{"compound": "α-cristobalite SiO2(101) with 4.9 single silanols per nm²", "system": "etch step (*NH)SiF(CH3)2 + HF(g) + NH3(g) → *NH2 + NH3(g) + SiF2(CH3)2(g) (HF breaking the last Si-N back bond, with NH3 as the proton's relay), 1.63 nm² cell", "method": "HSE06-D3(BJ)//r2SCAN+rVV10 with a CCSD(T) cluster correction", "remark": "r2SCAN+rVV10 missed its lab check on barriers; a higher saddle may lie on the way; a proton is already shared or passed in the adsorbed state", "ΔE‡ relative to the adsorbed reactants [eV]": 0.65, "maximum energy increase from any state to any later state along the reaction path, counting desorption [eV]": 0.90}
{"compound": "(2×1) phase of Cl-covered Ge(001)", "system": "reaction Ge2H6(g) + Cl* → GeH3* + GeH3Cl(g) (exchange with a surface group; the two bonds swap partners) at a surface Ge atom, 2.56 nm² cell", "method": "RPBE//r2SCAN+rVV10", "remark": "not checked against measurements; a higher saddle may lie on the way; the saddle covers only a later part of the step", "forward reaction barrier from the adsorbed state [eV]": 2.62, "ΔE_TS with reactants at infinite separation as reference [eV]": 2.77, "energetic span δE, max(E_j − E_i) with state j after state i, desorption included [eV]": 2.77}